Simulation summary

Formula; Space group; Case; measured; Theory; Remark; Result
Cd2SnBr6; C2/m, monoclinic; atomically thin sheet, 2 monolayers; -; PBEsol+D3; -; ionization potential (IP) 6.52 eV
Pt3AgCu8; C2/m, monoclinic; (001) surface plane, t_film = 19.2 Å; -; r2SCAN+rVV10; doubtful: the cells may differ in a second way, such as a distortion that only some of them made, so their differences needn't come from the stated change; work function 5.00 eV
ordered Ba0.5Ca0.5Ni2Ge; P-6m2, hexagonal; (11-20) surface plane, t_film = 6.1 Å; -; r²SCAN; -; work function 3.24 eV
Fe5Pt2Pd2Ni; P4mm, tetragonal; (110) surface plane, t_film = 5.6 Å; -; HSE; -; net magnetic moment μ 1.88 Bohr magnetons per atom
Ti5As3; P63/mcm, hexagonal; neutral vacancy on the titanium sublattice (5-fold site), 32-atom supercell, Ti-rich conditions; -; GGA-PBEsol; -; defect formation enthalpy ΔH_f 1.62 eV
Pd2AgSb; Fm-3m, cubic; -; -; PET-MAD-S 1.6 (machine-learned potential); -; bulk modulus 149 GPa
ZrAuGa; P-6m2, hexagonal; (11-20) surface plane, t_film = 6.5 Å; -; r²SCAN; -; density of states within about 0.2 eV of the Fermi energy 0.726 states/eV per atom
Au3Cu; P63/mmc, hexagonal; (10-10) surface plane, t_film = 9.7 Å; -; r²SCAN; -; surface energy per unit area 0.98 J/m²
c-Zr3N4; I-43d; -; band gap = 1.6 eV (cubic (c-Zr3N4)); HSE; -; "calculated width of the largest electronic gap close to E_F 1.600 eV; calculated highest occupied to lowest unoccupied eigenvalue gap 1.600 eV"
Al2SiS; I-42d; -; -; GGA-PBEsol; -; bulk modulus 69 GPa
YSc2GaO; Cmcm, orthorhombic; -; -; MACE-MPA-0 (machine-learned potential); -; "G_H 54.55 GPa; Young's modulus E in the Hill approximation 136.6 GPa; highest phonon frequency at q = 0 for the cell used in the calculation 362.9 cm^-1; enthalpy of mixing ΔH_mix from the Cmcm end members Y3GaO and Sc3GaO 40.77 meV/atom; Poisson's ratio (Voigt–Reuss–Hill average) 0.252; longitudinal sound speed in the polycrystalline material 5.852 km s⁻¹"
CoNi2Cu5; Pm, monoclinic; neutral oxygen interstitial, 32 atoms per supercell; -; HSE; -; "density of states within about 0.4 eV of the Fermi energy 0.231 states/eV per atom; spin polarisation of the electronic states near the Fermi level -11.59 %; total spin magnetic moment of the cell 14.74 μ_B; maximum local spin moment 2.165 μ_B"